DFT results

a Si dangling bond (backed by one Ge, one O and one Si) near the interface of HfO2/SiO2 on Si0.5Ge0.5(001) strained to Si, 0.4 Å into the Si0.5Ge0.5 from interface 4, the lower (001) face of Si0.5Ge0.5 against SiO2, total charge 0, reaction: Si-H + HF → Si-F + H2; RPBE (remark: one path at one site in one model; not checked against measurements); E(initial) w.r.t. isolated passivated site (q = 0) + gas-phase HF: -0.14 eV; ETS − [E(neutral passivated site) + E(HF, gas)]: 1.32 eV; relative energy of the final state (zero = neutral passivated site alone + HF gas): -1.04 eV; reaction energy for infinitely separated reactants and products: -1.13 eV